Task: estimate the TM result for beta-MnB ((100)-plane biaxial strain: +1%).
Answer: density of states within about 0.2 eV of the Fermi energy 0.397 states/eV per atom, DOS spin polarization near EF 26.30 % and max. atomic spin moment ms 2.033 μ_B

Q: What does WC give for Cu₃AuZn₄ (space group P4/mmm, #123) (at the lattice parameters of Pt₃AuZn₄)?
A: The density of states within about 0.2 eV of the Fermi energy is 0.280 states/eV per atom.

Q: What does DFT-PBEsol give for Cu₃Sn (space group P6₃/mmc, #194) ((11-20)-plane biaxial strain: +1.5%) (remark: doubtful)?
A: The density of states within about 0.2 eV of the Fermi energy is 0.286 states/eV per atom.

Q: What does WC give for AuAsTe₄ (space group C2/m, #12) (+0.75% strain applied along the [100] axis)?
A: The density of states within about 0.2 eV of the Fermi energy is 0.508 states/eV per atom, the ΔE vs. the undeformed cell is 0.175 meV atom⁻¹ and the σ (uniaxial, tension positive) is 0.246 GPa.

Task: estimate the DFT-HSE06 result for BaPdZn₃ (space group I4mm, #107).
Answer: density of states within about 0.2 eV of the Fermi energy 0.436 states/eV per atom

Q: What does DFT-r2SCAN give for WAlC₂ (space group P3m1, #156)?
A: The density of states within about 0.2 eV of the Fermi energy is 0.419 states/eV per atom, the average band velocity magnitude at EF is 3.213 10⁵ m/s, the Drude plasma energy ħω_p averaged over directions is 3.388 eV, the intraband plasma frequency ωp (E ∥ ab) is 3.288 eV, the Drude plasma energy ħω_p along the c axis is 3.581 eV and the orientation-averaged ρλ product is 15.76 10⁻¹⁶ Ω m².

Task: estimate the r2SCAN+rVV10 result for Co2N (space group Pnnm) (+3.6% shear strain between [001] and [100]).
Answer: density of states within about 0.2 eV of the Fermi energy 0.786 states/eV per atom, ΔE vs. the undeformed cell 4.293 meV atom⁻¹ and shear stress σs 4.316 GPa

Q: What does DFT-r2SCAN give for SrPd₄Ag (space group F-43m, #216)?
A: The density of states within about 0.2 eV of the Fermi energy is 0.608 states/eV per atom, the Drude plasma energy ħω_p averaged over directions is 4.194 eV and the orientation-averaged ρλ product is 13.63 10⁻¹⁶ Ω m².

Q: What does DFT-r2SCAN give for rock-salt ZrN (biaxially strained by -2.4% in the (111) plane, cell otherwise fixed)?
A: The density of states within about 0.2 eV of the Fermi energy is 0.304 states/eV per atom, the average band velocity magnitude at EF is 10.71 10⁵ m/s, the ΔE vs. the undeformed cell is 27.32 meV atom⁻¹ and the mean biaxial stress (tension positive) is -16.07 GPa.

Q: What does DFT-PBEsol give for PdAg₃ (space group P6₃/mmc, #194)?
A: The density of states within about 0.2 eV of the Fermi energy is 0.279 states/eV per atom.

Q: What does LAK give for HgTe (space group P63/mmc)?
A: The density of states within about 0.2 eV of the Fermi energy is 0.475 states/eV per atom and the average band velocity magnitude at EF is 5.416 10⁵ m/s.

Q: What does DFT (LDA) give for ZrNb₃C₂N₂ (space group Pmmm, #47)?
A: The density of states within about 0.2 eV of the Fermi energy is 0.389 states/eV per atom.

Task: estimate the vdW-DF2 result for NiBi₂ (space group C2/m, #12) (+2.4% strain applied along the [001] axis).
Answer: density of states within about 0.2 eV of the Fermi energy 0.487 states/eV per atom

Task: estimate the MN12-L result for CaPd₅Si (space group P4/mmm, #123).
Answer: density of states within about 0.2 eV of the Fermi energy 0.280 states/eV per atom

Task: estimate the DFT-r2SCAN result for CsC₈ (space group P6/mmm, #191).
Answer: density of states within about 0.2 eV of the Fermi energy 0.208 states/eV per atom

Task: estimate the DFT-PBEsol result for Ta₂CdC (space group P6₃/mmc, #194).
Answer: density of states within about 0.2 eV of the Fermi energy 0.319 states/eV per atom, Hill shear modulus 100.3 GPa, polycrystalline Young's modulus (Hill) 254.4 GPa, C11 332.0 GPa, C12 130.8 GPa and C13 113.1 GPa

Q: What does rMS-RPBEl give for Au₃In (space group Pmmn, #59)?
A: The density of states within about 0.2 eV of the Fermi energy is 0.301 states/eV per atom.

Task: estimate the DFT-PBEsol result for TiRuRhGe (space group F-43m, #216) (at the lattice parameters of MnRuRhGe).
Answer: density of states within about 0.2 eV of the Fermi energy 1.199 states/eV per atom and average band velocity magnitude at EF 1.960 10⁵ m/s

Task: estimate the DFT-PBEsol result for NbCuIn₂ (space group P4/mmm, #123).
Answer: density of states within about 0.2 eV of the Fermi energy 0.273 states/eV per atom, average band velocity magnitude at EF 5.872 10⁵ m/s, Hill shear modulus 66.87 GPa, polycrystalline Young's modulus (Hill) 170.7 GPa, C11 201.1 GPa and C12 80.28 GPa

Task: estimate the DFT-r2SCAN result for CaF2-type CoSi₂ (-2% strain applied along the [111] axis).
Answer: density of states within about 0.2 eV of the Fermi energy 0.321 states/eV per atom, average band velocity magnitude at EF 7.829 10⁵ m/s, Drude plasma energy ħω_p averaged over directions 6.574 eV, intraband plasma frequency ωp (E ∥ ab) 6.544 eV, Drude plasma energy ħω_p along the c axis 6.633 eV and orientation-averaged ρλ product 9.325 10⁻¹⁶ Ω m²
Measurements on unstrained CoSi2 (Fm-3m) find a plasma energy of 5.8 eV (optical).

Task: estimate the HSE06+D3(BJ) result for Au₃SF₂ (space group Immm, #71) (+2.4% strain applied along the [100] axis).
Answer: density of states within about 0.2 eV of the Fermi energy 0.167 states/eV per atom, ΔE vs. the undeformed cell 2.413 meV atom⁻¹ and σ (uniaxial, tension positive) 1.952 GPa

Task: estimate the LAK result for ScAu₄ (space group I4/m, #87) (+0.8% strain applied along the [110] axis).
Answer: density of states within about 0.2 eV of the Fermi energy 0.278 states/eV per atom

Q: What does DFT (LDA) give for Cr₄N (space group Cmmm, #65) (external pressure of 2.5 GPa)?
A: The density of states within about 0.2 eV of the Fermi energy is 1.104 states/eV per atom.

Q: What does optB88-vdW give for Ag2Pt3Zn (space group P4/mmm)?
A: The density of states within about 0.2 eV of the Fermi energy is 0.428 states/eV per atom.

Task: estimate the OFR2 result for Nb₃Co₂Cu (space group P-3m1, #164).
Answer: density of states within about 0.2 eV of the Fermi energy 0.839 states/eV per atom

Q: What does DFT (LDA) give for Cd₄SnSb (space group P4/mmm, #123)?
A: The density of states within about 0.2 eV of the Fermi energy is 0.445 states/eV per atom.

Task: estimate the DFT-HSE06 result for LaYCu₂Ga₂ (space group P-3m1, #164).
Answer: density of states within about 0.2 eV of the Fermi energy 0.542 states/eV per atom

Q: What does v2-sregTM give for Nb₄N₅ (space group I4/m, #87)?
A: The density of states within about 0.2 eV of the Fermi energy is 0.216 states/eV per atom.

Task: estimate the PBEsol+SOC result for MnLi₅ (space group Cmmm, #65) (remark: not the ground state).
Answer: density of states within about 0.2 eV of the Fermi energy 0.704 states/eV per atom, max. atomic spin moment ms 4.079 μ_B and maximum magnitude of the site-projected orbital moment 0.028 μ_B

Task: estimate the DFT-r2SCAN result for InGa₃N₃As (space group Cm, #8) ((010)-plane biaxial strain: +3%).
Answer: density of states within about 0.2 eV of the Fermi energy 0.080 states/eV per atom, ΔE vs. the undeformed cell 20.97 meV atom⁻¹ and mean biaxial stress (tension positive) 7.224 GPa

Task: estimate the rVV10 result for Pt₂Se₃Te (space group P3m1, #156) (-1% strain applied along the [1-100] axis).
Answer: density of states within about 0.2 eV of the Fermi energy 0.318 states/eV per atom, ΔE vs. the undeformed cell 0.736 meV atom⁻¹ and σ (uniaxial, tension positive) -1.022 GPa

Task: estimate the DFT (LDA) result for MnCo₂Al (space group Fm-3m, #225) ((111)-plane biaxial strain: +2.4%).
Answer: density of states within about 0.2 eV of the Fermi energy 0.571 states/eV per atom, average band velocity magnitude at EF 1.624 10⁵ m/s, DOS spin polarization near EF 65.62 %, max. atomic spin moment ms 2.858 μ_B, ΔE vs. the undeformed cell 19.48 meV atom⁻¹ and mean biaxial stress (tension positive) 11.44 GPa